* clean Cu(111), tetrakis(dimethylamido)hafnium adsorbed on a full inhibitor layer of acetylacetone (enol) (bound by Hacac → C5H7O2* + ½ H2; 2.7 per nm²), less one molecule per cell,, slab cell with a surface area of 1.48 nm²: r2SCAN+rVV10 (remark: the inhibitors move aside, over an unknown barrier) shortest distance from the molecule's N to the surface's Cu 2.09 Å, shortest distance from the molecule's Hf to the surface's Cu 2.81 Å, height of the precursor's Hf above the undisturbed layer's top heavy atom -0.9 Å, net Bader charge of the adsorbed molecule 0.06 e